Calculated properties

We ran r²SCAN on La2ScAlO6 [I4/m] and found that its mean electron mass is 0.68 electron masses. Experimentally, unstrained In2O3 (Ia-3) has an electron mass of 0.3 m_e (crystalline). We ran r2SCAN+rVV10 on In2O3 [P3121] (+1% biaxial strain in the (11-20) plane) and found that its mean electron mass is 0.14 electron masses. When In8TeSSe6 [Cm] (-1.6% (100) biaxial strain) is calculated with r²SCAN, the mean electron mass is 0.14 electron masses. We ran PBE+D3(BJ) on SeS2 [C2] (at 4 GPa) (remark: doubtful) and found that its mean electron mass is 0.19 electron masses. We ran rev-vdW-DF2 on SnGe3Se4 [Pm] and found that its mean electron mass is 0.22 electron masses. We ran PBE on Sc2In2AlN5 [R3m] and found that its mean electron mass is 0.38 electron masses. We ran PBEsol on BeHg3Zn2Te6 [Cm] (remark: doubtful: the gap is so narrow that the bands may be inverted) and found that its mean electron mass is 0.03 electron masses. We ran LDA on ferroelectric orthorhombic ZrO2 (+2% (100) biaxial strain) (remark: doubtful) and found that its mean electron mass is 1.60 electron masses.